Computed values

formula, space group, system, theory, remark, result
UCuP2, I4/mmm, +4.5% biaxial strain in the (001) plane, AM05, -, average DOS within approximately ±0.2 eV of the Fermi level 1.520 states/eV per atom; spin polarization around the Fermi energy 64.60 %; maximum atom-resolved spin moment 1.306 Bohr magnetons
C6Fe2Y, P6/mmm, with the lattice vectors of YFe2O6, SCAN+rVV10, -, average DOS within approximately ±0.2 eV of the Fermi level 0.462 states/eV per atom; spin polarization around the Fermi energy 4.30 %; maximum atom-resolved spin moment 2.901 Bohr magnetons
C2Sc4SeSn, P-6m2, -, MN15-L, -, average DOS within approximately ±0.2 eV of the Fermi level 0.199 states/eV per atom
Au6PdSn, I4/mmm, with the lattice vectors of PdAu6Ga, DFT-PBEsol, -, average DOS within approximately ±0.2 eV of the Fermi level 0.242 states/eV per atom; Hill-averaged shear modulus GH 42.91 GPa; aggregate Young's modulus Y (VRH) 120.3 GPa; C11 240.4 GPa; C12 201.6 GPa; C13 179.5 GPa
AgAu3CuSn3, P3m1, "(10-10) biaxial strain, ε = -1.5%", DFT-PBEsol, -, average DOS within approximately ±0.2 eV of the Fermi level 0.393 states/eV per atom; mean biaxial stress (tension positive) -1.144 GPa
IrO3Ti, R3c, -, optB88-vdW, -, average DOS within approximately ±0.2 eV of the Fermi level 0.634 states/eV per atom; spin polarization around the Fermi energy 65.15 %; maximum atom-resolved spin moment 0.575 Bohr magnetons
ScTiCoIn, P4mm, -, PBEsol+SOC, -, average DOS within approximately ±0.2 eV of the Fermi level 1.084 states/eV per atom
body-centered cubic Pd, -, -, PBEsol+SOC, -, average DOS within approximately ±0.2 eV of the Fermi level 1.231 states/eV per atom
N4NbTa3, Imm2, "+1% (010) biaxial strain, out-of-plane dimension fixed", rSCAN, -, average DOS within approximately ±0.2 eV of the Fermi level 0.035 states/eV per atom
Co2Ga2HfIr2Ti, P-4m2, -, DFT-PBEsol, -, average DOS within approximately ±0.2 eV of the Fermi level 0.380 states/eV per atom; spin polarization around the Fermi energy 62.27 %; maximum atom-resolved spin moment 0.910 Bohr magnetons; MCA energy (positive for easy-axis anisotropy) -0.036 meV per atom; magnetocrystalline anisotropy energy per unit volume (positive values favor an easy axis) -0.415 MJ/m³; orbital moment of the most magnetic element 0.011 Bohr magnetons
AgRh7, Fm-3m, -, DFT-PBEsol, -, average DOS within approximately ±0.2 eV of the Fermi level 1.563 states/eV per atom; Hill-averaged shear modulus GH 131.0 GPa; aggregate Young's modulus Y (VRH) 337.6 GPa; C11 385.9 GPa; C12 206.3 GPa; C44 168.8 GPa
zinc-blende CoN, -, "(110) biaxial strain, ε = +1%", v2-sregTM, -, average DOS within approximately ±0.2 eV of the Fermi level 0.749 states/eV per atom; Fermi-surface average of vF 4.771 10⁵ m/s
hcp In, P63/mmc, -, DFT-PBEsol, -, average DOS within approximately ±0.2 eV of the Fermi level 0.476 states/eV per atom; Fermi-surface average of vF 13.32 10⁵ m/s
AlAuGe2V4, P-6m2, -, TPSS, -, average DOS within approximately ±0.2 eV of the Fermi level 1.032 states/eV per atom
Al2Ga2N3Sb, R3m, -, DFT-PBEsol, -, average DOS within approximately ±0.2 eV of the Fermi level 0.117 states/eV per atom
Ru3Ti5, P4/mmm, "(100) biaxial strain, ε = +0.8%", TM, -, average DOS within approximately ±0.2 eV of the Fermi level 0.743 states/eV per atom
Au4Zr, I4/m, -, r2SCAN+SOC, -, average DOS within approximately ±0.2 eV of the Fermi level 0.355 states/eV per atom
N2NbTa, P-3m1, "(11-20) biaxial strain, ε = +1.5%", r2SCAN+rVV10, -, average DOS within approximately ±0.2 eV of the Fermi level 0.229 states/eV per atom; strain energy 9.335 meV per atom; mean biaxial stress (tension positive) 9.615 GPa
Ba2OsP2, I4/mmm, P = 2 GPa, DFT-PBEsol, "doubtful: the average over energy may be far from the value at the Fermi level itself, and can even change the other way", average DOS within approximately ±0.2 eV of the Fermi level 0.470 states/eV per atom; spin polarization around the Fermi energy -32.04 %
PdPt2Si4, R-3m, "-2.4% biaxial strain in the (0001) plane, other dimensions held", v2-sregTM, -, average DOS within approximately ±0.2 eV of the Fermi level 0.321 states/eV per atom
AlCo5, P-62m, "+2% (0001) biaxial strain, out-of-plane dimension fixed", DFT-r2SCAN, -, average DOS within approximately ±0.2 eV of the Fermi level 0.658 states/eV per atom; spin polarization around the Fermi energy -56.22 %; maximum atom-resolved spin moment 1.837 Bohr magnetons
Ti3MoRu3Co, P4mm, +3% biaxial strain in the (100) plane, PBEsol+SOC, -, average DOS within approximately ±0.2 eV of the Fermi level 0.628 states/eV per atom; maximum atom-resolved spin moment 1.218 Bohr magnetons; maximum absolute local orbital moment 0.055 Bohr magnetons
Cu, I4/mmm, -, DFT-PBEsol, -, average DOS within approximately ±0.2 eV of the Fermi level 0.309 states/eV per atom; Fermi-surface average of vF 10.83 10⁵ m/s
rock-salt NbC, Fm-3m, -, optB88-vdW, -, average DOS within approximately ±0.2 eV of the Fermi level 0.381 states/eV per atom; Fermi-surface average of vF 7.811 10⁵ m/s